At the r2SCAN+rVV10 with dielectric-dependent hybrid r2SCAN band edges level, the GaAs(111)A/GaP(111)B interface, fit 3 (remark: not checked against measurements) shows a valence band discontinuity ΔEv (positive if higher in GaAs) of 0.49 eV and a conduction band discontinuity ΔEc (positive if higher in GaAs) of -0.46 eV. According to r2SCAN+rVV10, P21/c XeF3(010) on Amm2 BaTiO3(100) has an interface separation energy of 0.93 J m-2, a smallest cross-interface atomic separation of 1.87 Å and an interfacial dipole energy of 0.06 eV. At the r2SCAN+rVV10 with HSE06 band edges level, Pna21 ZnSiN2(010) on F-43m BeSe(100) shows a valence band discontinuity ΔEv (positive if higher in ZnSiN₂) of -0.95 eV and a conduction band discontinuity ΔEc (positive if higher in ZnSiN₂) of 0.60 eV. According to r2SCAN+rVV10 with HSE06 band edges, Pnma MoO3(100) on Pm-3m LaAlO3(110) has a valence band discontinuity ΔEv (positive if higher in MoO₃) of -1.74 eV and a conduction band discontinuity ΔEc (positive if higher in MoO₃) of -3.41 eV. According to HSE06 + spin-orbit coupling, the interface of In₀.₀₆₂₅Al₀.₆₈₇₅Ga₀.₂₅N with GaN grown on GaN(0001) (remark: this method failed a lab check: barrier for holes) has a valence band discontinuity ΔEv (positive if higher in In₀.₀₆₂₅Al₀.₆₈₇₅Ga₀.₂₅N) of -0.394 eV. According to HSE06 + spin-orbit coupling, the interface of AlSb with In₀.₇₅Ga₀.₂₅As₀.₇₅Sb₀.₂₅ grown on GaSb(001) has a conduction band discontinuity ΔEc (positive if higher in In₀.₇₅Ga₀.₂₅As₀.₇₅Sb₀.₂₅) of -1.298 eV, a valence band discontinuity ΔEv (positive if higher in AlSb) of -0.047 eV, a calculated band gap of AlSb of 1.456 eV and a calculated band gap of In₀.₇₅Ga₀.₂₅As₀.₇₅Sb₀.₂₅ of 0.110 eV. At the r2SCAN with HSE06 band edges level, Cd on N-terminated diamond(001) (remark: this method failed its lab check) shows a barrier height ΦBn of 3.27 eV and a barrier height ΦBp of 2.03 eV. According to r2SCAN+rVV10, a HgCdTe₂(001) [zincblende (100)]/SrSi₆N₈(100) stack has an interface separation energy of 0.64 J m-2, a smallest cross-interface atomic separation of 2.05 Å and an interfacial dipole energy of -0.99 eV. At the r2SCAN+rVV10 level, Cu3Au(111) on YB6(111) (calcium hexaboride structure) shows a work of interfacial separation per unit area of 1.84 J m-2, a work of adhesion (lesser of the work of separation and twice the metal surface energy) of 1.84 J m-2, a contact angle (CA) of 83 degrees and an interfacial separation of 1.74 Å. According to r2SCAN with HSE06 band edges, MgEr on c-BN(001) (remark: this method failed its lab check; 4f levels left out) has a barrier height ΦBn of 3.60 eV and a barrier height ΦBp of 2.18 eV. At the DFT-r2SCAN level, the InP(110)–TiAl interface shows an interfacial energy per unit area (γ_int) of -0.07 J m-2. At the r2SCAN+rVV10 with HSE06 band edges level, the InSe(0001) (P6₃/mmc)/Pb₃O₄(110) interface shows a valence band discontinuity ΔEv (positive if higher in InSe) of -0.03 eV and a conduction band discontinuity ΔEc (positive if higher in InSe) of -0.65 eV. At the r2SCAN+rVV10 level, Ti(0001) on a KCl(001) (rock salt structure) substrate (remark: this method failed a lab check: a work of adhesion's change between two substrates) shows a work of interfacial separation per unit area of 0.53 J m-2, a work of adhesion (lesser of the work of separation and twice the metal surface energy) of 0.53 J m-2 and a contact angle (CA) of 141 degrees. At the DFT-HSE06 level, Ga-doped Er₃Si₅(11-21)/Si(001) interface (Ga on Si site) (incorporated dose: 1.69x10^14 at/cm2) (remark: a coarse k-mesh; an idealized interface; the same calculation in r2SCAN failed its lab check) shows an electron barrier change due to interface doping, ΦBn(doped) − ΦBn(clean) of -0.06 eV. At the r2SCAN+rVV10 level, a hexagonal Si₃N₄(11-20)/CdGeAs₂(101) stack shows an interface separation energy of 2.16 J m-2, a smallest cross-interface atomic separation of 1.87 Å and an interfacial dipole energy of 0.93 eV. According to r2SCAN+rVV10, an AlGaN₂(010) [wurtzite (10-10)]/SrZn₂P₂(10-11) stack has an interface separation energy of 1.06 J m-2, a smallest cross-interface atomic separation of 1.98 Å and an interfacial dipole energy of 0.88 eV. At the r2SCAN+rVV10 with HSE06 band edges level, P-3m1 MgAl2C2(0001) on I4/mmm RbAgO(100) shows a valence band discontinuity ΔEv (positive if higher in MgAl₂C₂) of 2.10 eV and a conduction band discontinuity ΔEc (positive if higher in MgAl₂C₂) of 1.74 eV. According to dielectric-dependent PBE0, a-Ti₀.₈Zr₀.₂O₂/GaN (remark: a learned potential made the glass) has a calculated band-gap energy of the gate insulator of 4.779 eV. At the r2SCAN+rVV10 with HSE06 band edges level, P6422 TaSi2(10-10) on P-3m1 Ce2N2Se(01-11) (remark: this method failed a lab check: a barrier's change between two metals on one substrate) shows a barrier height ΦBn of 0.58 eV and a barrier height ΦBp of 1.30 eV. According to r2SCAN+rVV10, P63mc GaN(11-20) on R-3m Bi2Te3(0001) (remark: this method missed its lab check) has a conduction band discontinuity ΔEc (positive if higher in GaN) of 2.04 eV. According to r2SCAN+rVV10, a Ge(110)/LiO(10-10) stack has an interface separation energy of 0.27 J m-2, a smallest cross-interface atomic separation of 2.00 Å and an interfacial dipole energy of 1.77 eV. At the DFT-r2SCAN level, the AlGaAs₂(001)–NbO interface shows an interfacial energy per unit area (γ_int) of -0.74 J m-2. According to r2SCAN+rVV10 with HSE06 band edges, Ia-3 Ho2O3(110) on Fm-3m SrF2(110) (remark: 4f levels left out) has a valence band discontinuity ΔEv (positive if higher in Ho₂O₃) of 3.15 eV and a conduction band discontinuity ΔEc (positive if higher in Ho₂O₃) of -0.38 eV. According to r2SCAN+rVV10, a RuTe₂(111)/MoSe₂(0001) stack has an interface separation energy of 0.40 J m-2, a smallest cross-interface atomic separation of 3.45 Å and an interfacial dipole energy of 0.04 eV. At the r2SCAN with HSE06 band edges level, the AlGaN₂(000-1)–HfB₂ interface (remark: this method failed its lab check) shows a barrier height ΦBn of 3.71 eV and a barrier height ΦBp of 0.48 eV. At the HSE06 + spin-orbit coupling level, the interface of AlP₀.₅As₀.₅ with GaAs grown on GaAs(110) shows a conduction band discontinuity ΔEc (positive if higher in GaAs) of 0.063 eV, a valence band discontinuity ΔEv (positive if higher in AlP0.5As0.5) of -0.758 eV, a calculated band gap of AlP0.5As0.5 of 1.999 eV and a calculated band gap of GaAs of 1.304 eV. At the r2SCAN+rVV10 with HSE06 band edges level, I41/amd YSi2(001) on R-3m CuInO2(11-20) (remark: this method failed a lab check: a barrier's change between two metals on one substrate) shows a barrier height ΦBn of 0.08 eV and a barrier height ΦBp of 1.60 eV. According to HSE06 + spin-orbit coupling, the interface of MgSe₀.₉₃₇₅S₀.₀₆₂₅ with CdS grown on InP(001) has a conduction band discontinuity ΔEc (positive if higher in CdS) of -1.220 eV, a valence band discontinuity ΔEv (positive if higher in MgSe0.9375S0.0625) of -0.232 eV, a calculated band gap of MgSe0.9375S0.0625 of 3.544 eV and a calculated band gap of CdS of 2.092 eV. According to r2SCAN with HSE06 band edges, the AlN(000-1)–ScGe interface (remark: this method failed its lab check) has a barrier height ΦBn of 2.21 eV and a barrier height ΦBp of 3.40 eV. At the r2SCAN+rVV10 with HSE06 band edges level, the Si(100)/SrMoO₄(001) interface shows a valence band discontinuity ΔEv (positive if higher in Si) of 4.65 eV and a conduction band discontinuity ΔEc (positive if higher in Si) of 0.59 eV. At the r2SCAN+rVV10 level, a ZrSi(010)/SiO₂(001) (P4₁2₁2) stack shows a smallest cross-interface atomic separation of 1.69 Å. At the r2SCAN+rVV10 with HSE06 band edges level, NbAu₂(10-11) on top of HfS₃(001) (remark: this method failed a lab check: a barrier's change between two metals on one substrate) shows a barrier height ΦBn of 0.35 eV and a barrier height ΦBp of 1.59 eV.